Simulation summary

Q: What does HSE06-D3//r2SCAN+rVV10 give for CO2 adsorbed on bare GaAs(110) (coverage 0.74 per nm², intact) (remark: the same calculation in r2SCAN+rVV10 missed its lab check)?
A: The adsorption energy, negative when adsorption is favourable is -0.32 eV.

Q: What does rev-vdW-DF2 give for NH3 adsorbed on Ru(0001) precovered with 6.9 CH3 per nm² (1.02 nm² cell) (remark: this method missed its lab check on clean surfaces)?
A: The surface binding energy of the adsorbate, Eb (negative if bound) is -0.80 eV and the adsorption energy relative to that on the clean surface (positive = destabilized) is 0.38 eV.